DFT results

We ran r2SCAN+rVV10 on BiSr4O7 (space group P2_1) (remark: with spin-orbit coupling) and found that its energy above competing phases is 51 meV/atom.
We ran r2SCAN's harmonic phonons on AlInZnS4 (space group I-4) and found that its zero-point shift of the gap at a fixed lattice, with r2SCAN's phonons is -162 meV and its shift of the gap at 300 K at a fixed lattice, with r2SCAN's phonons is -330 meV.
We ran DFT-PBEsol on Pr2CuGa3 (space group P3m1) and found that its mean energy of a set of vacancies is 1.72 eV.
When BeLaN (space group Cmcm) is calculated with optB86b-vdW, the energy of formation is -1.06 eV per atom.
When TaTe5(041) (space group Cmcm) is calculated with r2SCAN+D4, the surface energy is 0.16 J/m².
We ran a fit to the RPA's screening (on r2SCAN's bands) on GeSeS (space group P2_1/c) and found that its inverse range of the screening is 1.20 Å⁻¹.
When Ba3SO6 (space group Fm-3m) is calculated with DFT (r2SCAN), the net moment is 0.00 μB per atom.
When a neutral vacant indium site in In4Pt4Sr3 (space group Immm) (In-rich) is calculated with DFT (r2SCAN), the defect formation energy is 1.76 eV.